Calculated properties

Hf$_7$BiSi$_7$BO$_{32}$ (110) (P$\bar{4}$2m, #111); HSE06, as a correction to r2SCAN+rVV10; ionization potential from the HSE06 hybrid functional: 8.87 eV; electron affinity χ of the lowest-energy surface calculated with HSE06: 6.10 eV
Gd3GeO5N (Cmc21); r2SCAN; largest local moment: 6.86 Bohr magnetons; saturation magnetisation μ_0M_s: 0.00 T; energy advantage of parallel spin alignment over the best alternative arrangement: -4 meV per magnetic atom